Within r2SCAN, an O atom (bonded to 2 In and 1 Ga; 3.66 Å from the defect) at interstitial H (charge -1; as H on metal; nearest metals In at 1.9 Å, In at 2.0 Å, Ga at 2.6 Å, Ga at 3.1 Å and In at 3.1 Å) in amorphous mixed oxide of indium, gallium and zinc in the atomic proportions 2:2:1 (remark: not checked against measurements; a learned potential made the glass; usually not the lowest form at this charge; without the cell's charged background, about 0.2 eV higher per unit of positive charge; with the core hole its sign may differ) is found to have an initial-state O 1s binding-energy shift (relative to its element's mean in the defect-free film) of -0.39 eV and an initial-state O 1s binding-energy shift (relative to the same atom without the defect) of -0.17 eV.
Within r2SCAN+rVV10, the reaction O-H* + Ru(chd)(CO)3 → O-Ru(CO)3(chd·H)* (Ru(chd)(CO)3 = tricarbonyl(1,3-cyclohexadiene)ruthenium) on methylated amorphous SiO2 with 2.8 × 10¹⁴ Si-CH3/cm² and 1.4 × 10¹⁴ OH/cm² (SiOCH model) (1.45 nm² supercell) (remark: one patch of a glass that a learned potential made; the slab may have a lower form) is found to have a H-C distance at the transition state (a bond that the reaction forms) of 1.18 Å, a Ru-O distance at the transition state (a bond that the reaction forms) of 2.83 Å, a O-H distance at the transition state (a bond that the reaction breaks) of 1.66 Å and a lower bound on the transition state's imaginary frequency of 34 cm-1.
Within PBE0-D3(BJ), gaseous AlH3(AsH3) is found to have a dipole moment of 3.65 D, a HOMO energy of -7.91 eV, a theoretical HOMO-LUMO gap of 7.02 eV, a zero-point energy of 115.0 kJ/mol, a standard entropy at 298 K of 310 J/(mol K) and a harmonic wavenumber of the strongest infrared band of 687 cm-1.
Within HSE06 on r2SCAN geometries, a Zn atom (bonded to 4 O; 3.76 Å from the defect) at an O vacancy holding one H (charge -1; as H on metal; the missing O was bonded to 2 In, 1 Ga and 1 Zn; nearest metals Zn at 1.8 Å, In at 1.8 Å, Ga at 1.9 Å, In at 2.7 Å and Ga at 3.3 Å) in a-InGaZnO4 obtained at a quenching rate of 270 K ps⁻¹ (remark: such values missed their lab check; a learned potential made the glass; it may ionize in a larger cell; metals trap two of the electrons, and in HSE06 such forms are almost never as stable as charge +1; includes a lasting rearrangement of the glass) is found to have a quadrupole coupling C_Q of ⁶⁷Zn of 25.7 MHz.